DFT results

Within DFT (PBEsol), Ho2ZnTiO6 (P21/m) is found to have a static relative permittivity of 37.7.
Li₃BiSe₂Br₂ (P3m1) was studied in r2SCAN+D4, where its static relative permittivity equals 22.9.
Within r2SCAN+rVV10, RbSc5Te8 (C2/m) is found to have a static relative permittivity of 19.2.
Within r2SCAN+rVV10, KVF₆ (R3̄) is found to have a static relative permittivity of 6.3.